DFT results

Sc2Ni5Cu5 [Pmmm, no. 47], neutral point defect V_{Ni} (next to 5 Cu and 3 Ni), 24-atom supercell, elemental reference states; PBEsol; energy of formation: 1.43 eV
Ti3FePd12 [P-6m2, no. 187], neutral point defect V_{Pd} (next to 2 Fe, 8 Pd and 2 Ti), 48-atom supercell, elemental reference states; PBEsol; energy of formation: 2.08 eV
V5MnRu6 [Cmmm], (010) surface, 12.6 Å film; PBEsol (remark: not the ground state); E_vac − EF: 4.89 eV
Li2TlMnBr6 [P-1, no. 2], (100) face, 15.6 Å thick; r2SCAN (remark: doubtful: the cells may differ in a second way, such as a distortion that only some of them made, so their differences needn't come from the stated change); E_vac − E_CBM: 6.39 eV
AgAlO2 [I-42d, no. 122], (110) face, 10.5 Å thick; BLYP; ionization potential (IP): 5.74 eV
KAuC2 [P4/mmm]; HSE06; volume per atom: 24.3 Å^3/atom
Hf5Zn [Cmmm, no. 65]; PBEsol; volume per atom: 20.1 Å^3/atom
UB2C [Pmma, no. 51], neutral point defect C_{B}, 32-atom supercell, elemental reference states; PBEsol; energy of formation: 1.05 eV